DFT results

compound  symmetry  system  theory  remark  result
Ruddlesden-Popper ZrBa2O4  I4/mmm  -  DFT-HSE06  -  calculated direct gap Eg,dir 4.820 eV; directionally averaged hole effective mass (harmonic mean) 1.476 mₑ
orthorhombic Cr5Ti3  Cmmm  -  DFT-PBEsol  -  atomic volume 12.7 Å3/atom
rhombohedral AlMo3Nb3Ta  R3  -  MACE-MPA-0 (machine-learned potential)  -  isotropic shear modulus μ (Hill approximation) 61.95 GPa; polycrystalline Young's modulus (Hill) 167.4 GPa; second-order elastic constant C11 265.3 GPa; second-order elastic constant C12 143.1 GPa; second-order elastic constant C13 157.3 GPa; second-order elastic constant C33 243.3 GPa
tetragonal NiPdZr4  I422  -  DFT-HSE06  without LO-TO splitting  highest-frequency Γ mode without LO–TO splitting 221 1/cm
monoclinic ZnAgPS2O2  C2  -  G0W0+BSE  -  binding energy Eb of the lowest-energy direct exciton 0.415 eV; first bright exciton energy EX 4.058 eV; refractive index n at 589 nm with electron-hole interaction 2.128
InAlW2O8  P-3m1  -  DFT-r2SCAN  -  energy at which optical absorption first reaches 10 per micrometre 4.158 eV; reflectance R at λ = 589 nm 11.91 %; index of refraction at 589 nm 2.054; optical constant k at λ = 589 nm 0.000; index of refraction at 193 nm 1.997
monoclinic V2WGe2Si4  C2/m  -  PET-MAD-S 1.6 (machine-learned potential)  -  bulk modulus B 175 GPa
CBr3F  Pnma  at 4.5 GPa  DD-RSH-CAM  -  calculated direct gap Eg,dir 5.915 eV
trigonal InSeI  P3m1  lattice fixed to that of InSeBr  r2SCAN+D3(BJ)  -  me* 0.33 mₑ
hexagonal VS  P6_3mc  parallel spins  SOGGA  -  DOS within ~0.4 eV of EF 0.977 states/eV per atom; spin polarization P close to the Fermi level 6.55 %; maximum local spin moment 1.960 Bohr magnetons
cubic Al2Ir  Fm-3m  -  MACE-MPA-0 (machine-learned potential)  -  isotropic shear modulus μ (Hill approximation) 44.15 GPa; polycrystalline Young's modulus (Hill) 119.7 GPa; second-order elastic constant C11 180.4 GPa; second-order elastic constant C12 117.5 GPa; second-order elastic constant C44 55.38 GPa; Poisson's ratio from the Hill-averaged bulk and shear moduli 0.356
orthorhombic InAg2SbSe4  Ama2  -  DFT-PBEsol  -  me* 0.43 mₑ